DFT results

Experimentally, HgSO4 (Pmn21) has a formation enthalpy of -704.2 kJ/mol (orthorhombic, 298 K). r2SCAN meta-GGA gives HgSO4 [Pmn21] a formation energy per atom of -1.14 eV atom⁻¹.

r2SCAN meta-GGA predicts that Hf2N2S [P63/mmc] has a formation energy per atom of -2.00 eV atom⁻¹.

r2SCAN meta-GGA gives intermetallic VNi14Rh [#38] a formation energy per atom of -0.02 eV atom⁻¹.

r2SCAN meta-GGA gives Mg3CuAl3Si2 (magnesium copper aluminum silicide) [#189] a formation energy per atom of -0.14 eV atom⁻¹.

r2SCAN meta-GGA gives RbInSn [P4/nmm] a formation energy per atom of -0.31 eV atom⁻¹.

r2SCAN+rVV10 predicts that Y6AlTe5 (yttrium aluminum telluride) [#12] has a formation energy per atom of -1.41 eV atom⁻¹.

r2SCAN meta-GGA gives intermetallic Ti2FeCo [#225] a formation energy per atom of -0.32 eV atom⁻¹.

r2SCAN+U+rVV10 gives KAgMn2Br6 (potassium silver manganese bromide) [#15] a formation energy per atom of -1.16 eV atom⁻¹.